Computed values

disordered RuO2 layer on Ru(0001), with 3.8 OH per nm² (a model of ruthenium's native oxide) versus amorphous SiO2 with 4.1 OH per nm², initial uptake of tricarbonyl(trimethylenemethane)ruthenium after the inhibitor butanethiol (100 Pa; a full layer wherever it stays), precursor at 10 Pa | transition-state theory on optB88-vdW//r2SCAN+rVV10 (no better than guessing on published processes) (remark: r2SCAN+rVV10 missed its lab check on sticking probabilities; first steps on ideal surfaces, not a film's selectivity; one patch of a glass that a learned potential made; the reference surface relaxed to a lower form; the slab has a lower form; this approach missed its lab check on selectivity; uptake on oxidised Ru may be too low) | log10 of the uptake rate ratio, surface-oxidized Ru versus SiO2, 150 °C -13.6